Computed values

At the r2SCAN+rVV10 level, Sr2La4Sb3O2 [I4/mmm] shows an unscreened plasma frequency of 2.35 eV, a r.m.s. Fermi speed of 4.89 ×10⁵ m/s, a λ × ρ_0 of 48.3 ×10⁻¹⁶ Ω m², a lowest Drude plasma frequency of 0.29 eV, an ω_p,max of 2.87 eV and a resistivity–mean free path product along the best axis of 32.3 ×10⁻¹⁶ Ω m². According to DFT-r2SCAN, SrLa2Ga4 [Immm, orthorhombic] has an unscreened plasma frequency of 2.14 eV, a r.m.s. Fermi speed of 3.00 ×10⁵ m/s, a λ × ρ_0 of 35.1 ×10⁻¹⁶ Ω m², a lowest Drude plasma frequency of 1.62 eV, an ω_p,max of 2.86 eV and a resistivity–mean free path product along the best axis of 21.3 ×10⁻¹⁶ Ω m². At the r2SCAN+rVV10 level, Cs2LiCrS4 [Fddd, orthorhombic] shows an unscreened plasma frequency of 0.90 eV, a r.m.s. Fermi speed of 1.34 ×10⁵ m/s, a λ × ρ_0 of 90.0 ×10⁻¹⁶ Ω m², a lowest Drude plasma frequency of 0.53 eV, an ω_p,max of 1.32 eV and a resistivity–mean free path product along the best axis of 46.8 ×10⁻¹⁶ Ω m². At the DFT-r2SCAN level, Sc6C2O [C2/m, monoclinic] shows an unscreened plasma frequency of 2.63 eV, a r.m.s. Fermi speed of 2.88 ×10⁵ m/s, a λ × ρ_0 of 21.2 ×10⁻¹⁶ Ω m², a lowest Drude plasma frequency of 1.34 eV, an ω_p,max of 3.39 eV and a resistivity–mean free path product along the best axis of 12.7 ×10⁻¹⁶ Ω m².